First-principles data

ZnZrO3 (I4/mcm) by PBEsol+U => theoretical bandgap energy 0.65 eV
Fe2PtAl3 (P4/mmm), uniaxial [100] strain of +2%, laterally clamped by DFT-PBEsol => theoretical bandgap energy 0.00 eV